According to r2SCAN with semicore states, a Zn atom (bonded to 4 O at 1.88 to 2.05 Å) in reduced-density amorphous InGaZnO<sub>4</sub> (ρ = 5.24 g cm⁻³) (defect-free, quenched sample 2) (remark: such values missed their lab check; a learned potential made the glass) has a ⁶⁷Zn C_Q of -27.8 MHz.